Computed values

With DFT-PBEsol, we obtain for an ultrathin sheet of IrO2 (in-plane strain: +2%, biaxial) (remark: without LO-TO splitting) a highest phonon wavenumber at q = 0 (without LO–TO splitting) of 536 cm⁻¹.
Calculations on an ultrathin sheet of C (uniaxially strained in-plane by +0.5%, normal to a shortest lattice vector) with PW91 (remark: doubtful: the k-mesh, or the interpolation on it, may be too coarse; without LO-TO splitting) yield a highest phonon wavenumber at q = 0 (without LO–TO splitting) of 1594 cm⁻¹.
Calculations on IrSi (P213) with DFT-r2SCAN (remark: without LO-TO splitting) yield a highest phonon wavenumber at q = 0 (without LO–TO splitting) of 350 cm⁻¹.
With DFT-PBEsol, we obtain for ordered YSc0.5In0.5N2 (R3m) (-4.5% (0001) biaxial strain, out-of-plane dimension fixed) (remark: without LO-TO splitting) a highest phonon wavenumber at q = 0 (without LO–TO splitting) of 654 cm⁻¹.
Calculations on Zn4Ga2O7 (P63/mmc) with MACE-MPA-0 (machine-learned potential) (remark: without LO-TO splitting) yield a highest phonon wavenumber at q = 0 (without LO–TO splitting) of 609 cm⁻¹.
With GFN1-xTB (tight binding), we obtain for Si2GeSn (P3m1) (remark: without LO-TO splitting) a highest phonon wavenumber at q = 0 (without LO–TO splitting) of 435 cm⁻¹.
With DFT-PBE, we obtain for BaSrAl8 (Cmmm) (+1.6% uniaxial strain along [100], other dimensions held) (remark: without LO-TO splitting) a highest phonon wavenumber at q = 0 (without LO–TO splitting) of 344 cm⁻¹.
Calculations on ZrN (Fm-3m) (constrained to the NbN lattice) with DFT-PBEsol (remark: without LO-TO splitting) yield a highest phonon wavenumber at q = 0 (without LO–TO splitting) of 619 cm⁻¹.